First-principles data

Calculations on vanadium carbide (V₃C) (Pnma) with HSE06 yield an E_form of -0.5 eV per atom. With PBEsol, we obtain for a (0001)-oriented surface of neptunium chloride (NpCl₃) (P6₃/m) (t_film = 6.3 Å) an average nearest-neighbor distance of 2.716 Å, a slab thickness d between the centres of the outermost atoms of 4.485 Å and a shortest interatomic distance of 2.674 Å. Calculations on a neutral vacancy on the sulfur sublattice (site 5 of 5) in a sheet of WMo₂S₅Te (27-atom supercell, referenced to the pure elements) with SevenNet-0 (machine-learned potential) yield a formation energy of 2.6 eV. With HSE06, we obtain for a (100)-oriented surface of lanthanum vanadium nickel phosphide (LaVNiP₂) (I-4m2) (t_film = 3.8 Å) an electron affinity (EA) of 3.2 eV. Calculations on the (100) surface of Nb6WRh (I4/mmm) (6.8 Å film) with r2SCAN yield an average nearest-neighbor distance of 2.732 Å, a slab thickness d between the centres of the outermost atoms of 4.677 Å and a shortest interatomic distance of 2.631 Å. Calculations on Mg₂La₃Pt₂AuIn(010) (Amm2) (t_film = 6.6 Å) with r2SCAN yield an average nearest-neighbor distance of 2.864 Å, a slab thickness d between the centres of the outermost atoms of 5.277 Å and a shortest interatomic distance of 2.819 Å. With PBEsol, we obtain for LiSrBi intermetallic (P4/nmm) (remark: without LO-TO splitting) a highest phonon wavenumber at q = 0 (without LO–TO splitting) of 342 cm⁻¹. Calculations on CaMg8Y3 (P3m1) with r2SCAN yield a lattice parameter along the a axis of 6.091 Å and a lattice constant c of 9.913 Å. With r²SCAN-L, we obtain for neutral antimony on the arsenic site (site 3 of 3) in Al₆As₅Sb (R3) (48-atom supercell, referenced to the pure elements) a formation energy of 0.9 eV. Calculations on lanthanum scandium oxide (La₃ScO) (Pm-3m) with HSEsol yield a density of states within about 0.4 eV of the Fermi energy of 0.756 states/eV per atom. With PBEsol, we obtain for Ta₅Pd intermetallic (Cmmm) a density of states within about 0.4 eV of the Fermi energy of 0.898 states/eV per atom. Calculations on selenium-site arsenic in CuIn₂S₂Se₂ (C2) (1-in-10 replacement) with r2SCAN yield a lattice parameter along the a axis of 7.512 Å, a length of lattice vector b of 11.79 Å, a lattice constant c of 5.429 Å and a per-atom volume change ΔV/V0 of -0.640 %. With r²SCAN+rVV10, we obtain for ordered RbI₁.₇₅Cl₀.₂₅ (Amm2) (remark: doubtful) a harmonic mean of the directional hole effective masses of 0.865 m0. With rev-vdW-DF2, we obtain for a sheet of CuClI (C2/m) (2 layers) a density of states within about 0.2 eV of the Fermi energy of 0.629 states/eV per atom. Calculations on ordered UMo₀.₅W₀.₅B₄ (Amm2) with PBEsol yield a mean atomic volume of 10 Å³/atom. With HSE06, we obtain for the (110) surface of AcOH (F-43m) (10.3 Å film) a theoretical min. direct gap of 4.119 eV. With PET-OMat-S (machine-learned potential), we obtain for a (001)-oriented surface of chromium phosphide (CrP₄) (C2/c) (t_film = 10.6 Å) a γ_surf of 0.7 J/m². With r2SCAN, we obtain for TiNb7 (I4/mmm) a lattice parameter along the a axis of 4.670 Å and a lattice constant c of 13.13 Å. Calculations on a (001)-oriented surface of SrMg₂Pt intermetallic (Cmcm) (t_film = 16.2 Å) with HSE06 yield a density of states within about 0.2 eV of the Fermi energy of 0.457 states/eV per atom. With HSE06, we obtain for a (101)-oriented surface of V₄Ru₄Ir₅ intermetallic (I4/m) (t_film = 10.5 Å) a theoretical electronic band gap of 0.0 eV. With HLE16, we obtain for a sheet of W3S4Te2 (Cm) (1 layer) (remark: doubtful) an ionisation energy of 5.8 eV. Calculations on Nb substituting for Bi (next to 3 S) in Bi3Te2S (P-3m1) (1 in 18) with PBEsol+DMFT yield a highest long-lived on-site d-electron moment in the paramagnetic (PM) phase of 1.491 μB and a maximum short-time (τ = 0) d-shell moment of 2.139 μB. With PET-MAD-S 1.6 (machine-learned potential), we obtain for a neutral vacancy on the indium sublattice (site 3 of 4) in In₇As₅Sb₂ (I-4m2) (28-atom supercell, referenced to the pure elements) a formation energy of 2.8 eV. Calculations on a (10-10)-oriented surface of CaCuIn intermetallic (P-62m) (t_film = 6.4 Å) with HSE06 yield a workfunction of 2.7 eV. Calculations on sulfur-site tellurium (site 2 of 2) in Ge₃S₂Se (P2₁/m) (1-in-8 replacement) with LDA (remark: doubtful: it includes the strain energy of another functional's geometry) yield a substitution energy of 0.9 eV. Calculations on copper-site nickel in magnesium copper germanide (Mg₂Cu₃Ge) (P6₃/mmc) (1-in-18 replacement) with HSE06 (remark: doubtful: it includes the strain energy of another functional's geometry) yield a substitution energy of -0.3 eV. With r2SCAN, we obtain for Ni5Cu3In4 (P2/m) a density of states within about 0.4 eV of the Fermi energy of 0.490 states/eV per atom. With HSE06, we obtain for a (10-10)-oriented surface of lead aluminum zirconium oxide (PbAl₂ZrO₆) (P-3m1) (t_film = 11.9 Å) an electron affinity (EA) of 2.4 eV. Calculations on WMoSTe3 (P3m1) with r²SCAN+rVV10 yield a lattice parameter along the a axis of 3.443 Å and a lattice constant c of 27.61 Å. With PBEsol+SOC, we obtain for rock-salt TmAs(110) (t_film = 6.1 Å) (remark: doubtful) a density of states within about 0.2 eV of the Fermi energy of 4.678 states/eV per atom. With rVV10, we obtain for ordered WVS₂.₅Se₁.₅ (P3m1) a density of states within about 0.4 eV of the Fermi energy of 0.247 states/eV per atom, a spin polarization near the Fermi level of -36.93 % and a largest local magnetic moment (spin contribution) of 0.829 μB. With r2SCAN, we obtain for a thin film exposing the (0001) face of Ti₃W₄ intermetallic (around 13 Å thick, {111} surface in the parent cubic setting, substitutional Re on the outermost W sites) a workfunction of 4.7 eV.